{"formula": "the gas-phase abstraction Al(CH3)2Cl + CH3 → Al(CH3)2 + CH3Cl", "xc": "ωB97X-D3(BJ)", "length of the reacting Al–Cl bond in the first reactant [Å]": 2.11, "Mayer bond order (MBO) of the reactive Al–Cl bond in the first reactant": 1.14, "Hirshfeld stockholder charge of the first reactant's aluminum atom [e]": 0.58}
{"formula": "gaseous AlCl2(NMe3)", "case": "name: dichloro(trimethylamine)aluminium", "xc": "ωB97X-D3(BJ)", "distance between the central Al atom and a coordinating Cl atom [Å]": 2.149, "d(Al–N) [Å]": 2.046, "Cl–Al–Cl angle [°]": 112, "Cl–Al–N angle [°]": 100}